Simulation summary

Formula & Space group & Case & Theory & Remark & Result \\
\hline
GaIrO$_{4}$ & No. 109 & - & GGA-PBEsol & - & N(E) within ~0.4 eV of E$_{F}$ 0.387 states/eV per atom \\
Cd$_{2}$Pb$_{4}$Se$_{5}$Te & No. 5 & - & HSE06 hybrid DFT & - & average electron effective mass 0.16 m0 \\
CHfNb & No. 8 & - & r2SCAN meta-GGA & doubtful: the cell and its end members may not have kept one structure & enthalpy of mixing ΔH$_{mix}$ from the P$\bar{3}$m1 end members Nb$_{2}$C and Hf$_{2}$C 15.68 meV/atom \\
Al$_{6}$Cu$_{2}$NiPt & No. 156 & In incorporated on the Al sublattice (In$_{Al}$) (site 6 of 6), sublattice concentration 1/24 & DFT-LDA & - & N(E) within ~0.4 eV of E$_{F}$ 0.202 states/eV per atom \\
CHf$_{3}$Si & No. 63 & - & HSE06 hybrid DFT & - & N(E) within ~0.2 eV of E$_{F}$ 0.387 states/eV per atom \\
Ruddlesden-Popper Ba$_{2}$O$_{4}$Zr & - & Ta incorporated on the Zr sublattice (Ta$_{Zr}$), sublattice concentration 1/5 & HSE06 hybrid DFT & - & calculated largest energy gap near the Fermi level 3.994 eV; calculated occupied-unoccupied gap 0.000 eV \\
AlGaSb$_{2}$ & No. 21 & neutral Ga-on-Al antisite defect (Ga$_{Al}$) (site 2 of 2), 24 atoms per supercell, pure elements as reference & HSE06 hybrid DFT & doubtful: it includes the strain energy of another functional's geometry & formation energy E$_{f}$ 0.07 eV \\
Ta4Nb5 & P-3m1 & - & GGA-PBEsol & - & formation energy per atom 0.00 eV/atom \\
β-magnesium molybdate & - & Pt incorporated on the Mg sublattice (Pt$_{Mg}$) (site 1 of 2), sublattice concentration 1/8 & MGGAC & - & total magnetic moment per cell 2.008 Bohr magnetons; max. atomic spin moment m$_{s}$ 1.419 Bohr magnetons \\
AlIn$_{3}$N$_{3}$P(11$\bar{2}$0) slab & No. 156 & 8.9 Å thin film & HSE06 hybrid DFT & - & EA 4.24 eV \\
AsBi$_{3}$Cl$_{4}$Te$_{4}$ & No. 8 & - & r2SCAN+D3(BJ) & - & atomic volume 31.8 A^3/atom \\
Pd$_{4}$Ti(001) slab & No. 87 & 7.7 Å thin film & DFT-LDA & - & calculated bandgap energy 0.00 eV \\